DFT results

Q: What does r2SCAN+rVV10 give for an F atom (bonded to Ge of the surface; one of 2 alike) of reacted F2 (split into 2 × F (on Ge)) on bare (100)-oriented germanium surface with asymmetric dimers in a primitive (2×2) pattern (coverage 0.78 per nm²) (remark: other products may be lower)?
A: The distance from adsorbate F to the bonded surface Ge atom is 1.76 angstrom and the z coordinate relative to the highest non-hydrogen atom of the slab without adsorbate is 1.2 angstrom.